Computed values

crystal & symmetry & system & method & result \\
\hline
Sr₃TaN₃ & #63 & - & DFT-HSE06 & lattice parameter a 9.114 Å; lattice parameter b 11.16 Å; unit-cell edge length c 5.531 Å; density ρ 5.736 g/cm3; mean NN distance 2.238 Å; average distance d_avg from Sr to the 4 nearest atoms 2.717 Å \\
In₃Ga₂Al₃P₈ & #6 & Tl substitutional on In (site 2 of 3), 8.33% Tl & DFT-HSE06 & lattice parameter a 6.895 Å; lattice parameter b 3.981 Å; unit-cell edge length c 13.24 Å; average of the 4 shortest interatomic distances from the doping site 2.548 Å; volumetric strain based on volume per atom 0.129 % \\